Computed values

SevenNet-l3i5 (machine-learned potential) run on Co3Rh3Ir3VTa2 [No. 2] finished: volume = 13.9 Å³ per atom
HSE03 run on HfZr3Nb, (010) film, about 14 Å thick (on the ordered crystal's own axes), with Ti for the outermost Zr finished: calculated band gap = 0.00 eV
hybrid DFT (HSE06) run on Pd2P [No. 225], (111) face, 19.6 Å film finished: work function = 4.35 eV
r2SCAN+D3(BJ) run on Pt3Sn2S2Se8 [No. 156], P_S center (next to 3 Pt), 1 in 6 finished: substitution energy = 0.42 eV
DFT (PBEsol) run on BiY6Se5 [No. 12], V_Se^0 center (site 1 of 3), 36-atom cell, from the pure elements finished: formation energy = 3.94 eV
DFT (LDA) run on ordered Sr0.5Ca0.5AuZn [No. 164], (11-20) face, 9.0 Å film finished: density of states within about 0.2 eV of the Fermi level = 0.503 states/eV per atom
G0W0+BSE run on Sn2GeBr6 [P-31m] finished: refractive index at 589 nm with excitons = 2.500
HISS run on Zr2Ti2Si3GeTe4 [Fmm2] (remark: doubtful: it relaxed to a cell whose proportions differ from the given one's by over 8%) finished: calculated band gap = 0.00 eV
DFT (PBEsol) run on GaCdGd [No. 157], Al_Ga center (next to 6 Cd and 3 Gd), 1 in 9 finished: lattice constant a = 7.201 Å, lattice constant c = 4.369 Å, mean distance from the doped site to its 9 nearest neighbours = 2.903 Å, change in volume per atom = 0.269 %
hybrid DFT (HSE06) run on ordered AlAs0.75Sb0.25 [No. 8], S_As center (site 4 of 4), 16.7% S finished: calculated widest gap near the Fermi level = 1.132 eV, calculated gap between filled and empty levels = 0.000 eV
rMS-RPBEl run on GaMo2C MAX phase [No. 194], W_Mo center, 1 in 16 finished: density of states within about 0.4 eV of the Fermi level = 0.567 states/eV per atom
DFT (r2SCAN) run on Fe13Ge3 [Pm-3m], Ru substituting for Ge, 1 in 6 finished: substitution energy = 0.14 eV